## low-density a-InGaZnO₄ (ρ = 4.75 g/cm³), H atom (of a hydroxyl; nearest O at 0.990 and 1.81 Å; its O has Ga at 1.94 Å (which has 4 O), Zn at 2.07 Å (4 O), Zn at 2.44 Å (5 O)) at interstitial H (charge -1; as a hydroxyl; nearest metals Ga at 2.4 Å, Ga at 2.5 Å, Zn at 2.5 Å, Zn at 3.2 Å and In at 3.4 Å)
HSE06 on r2SCAN geometries results
remark: such values missed their lab check, which had only other elements; a learned potential made the glass; metals trap two of the electrons, and in HSE06 such forms are almost never as stable as charge +1; includes a lasting rearrangement of the glass
²H quadrupole coupling C_Q (eQV_zz/h): 0.224 MHz
quadrupolar asymmetry: 0.04